Calculated properties

Within GGA-PBEsol, the {100}-microfaceted close-packed step (A step) on the (111) surface of CoSi$_{2}$ (cobalt disilicide) (fluorite structure, unreconstructed, terraces terminated by a complete Si-Co-Si trilayer, single-layer step, from vicinal (113) with terrace width 5.4 Å, third most stable edge termination in PBEsol at mid-range chemical potentials, lowest-coordinated atom 4-fold Co, Si deficit of 1 per period relative to bulk plus terraces, for the 4-fold coordinated Co atom (2.76 Å cutoff)) is found to have a displacement u$_{⊥}$ from the bulk lattice site (normal to the vicinal plane, positive outwards) of -0.13 Å, a mean signed deviation of bond lengths from their bulk values of -2.9 % and a centroid of the occupied d-projected DOS with respect to E$_{F}$ of -1.56 eV.
Within GGA-PBEsol, the step running along the [1$\bar{1}$1] direction on the (110) facet of Mo (molybdenum) (space group No. 229) (vicinal (6 5 $\bar{1}$), 14.1 Å terraces, step height 1 ML, no reconstruction, Mo site with CN = 12 for r$_{cut}$ = 3.25 Å) is found to have a displacement u$_{⊥}$ from the bulk lattice site (normal to the vicinal plane, positive outwards) of 0.05 Å, a mean signed deviation of bond lengths from their bulk values of -0.4 % and a centroid of the occupied d-projected DOS with respect to E$_{F}$ of -2.53 eV.